{"compound": "K2TaNbO6", "space_group": "Cm", "method": "r2SCAN", "minimum first-shell distance around O [Å]": 1.887, "longest O bond length in the first coordination shell [Å]": 2.130}
{"compound": "HP-clinoenstatite magnesium metasilicate", "method": "HSE06", "minimum first-shell distance around O [Å]": 1.588, "longest O bond length in the first coordination shell [Å]": 1.674}
{"compound": "lead oxalate", "space_group": "C2/c", "method": "r2SCAN+rVV10", "minimum first-shell distance around O [Å]": 1.256, "longest O bond length in the first coordination shell [Å]": 1.267}
{"compound": "monoclinic tungsten trioxide", "space_group": "P2_1/c", "method": "HSE06", "minimum first-shell distance around O [Å]": 1.759, "longest O bond length in the first coordination shell [Å]": 1.986}
{"compound": "Pb2Hf2ZrO8", "space_group": "C2/m", "method": "r2SCAN", "minimum first-shell distance around O [Å]": 2.045, "longest O bond length in the first coordination shell [Å]": 2.347}
{"compound": "Ba2LaIrO6", "space_group": "C2/m", "method": "r2SCAN", "minimum first-shell distance around O [Å]": 1.973, "longest O bond length in the first coordination shell [Å]": 1.977}